First-principles data

With r2SCAN+rVV10, we obtain for BCl3 adsorbed on a free monolayer of MoSe2 (coverage 0.66 per nm², intact) a closest nonbonded contact between adsorbate B and surface Se of 3.37 Å and a largest Δd(B-Cl) on adsorption of 0.003 Å.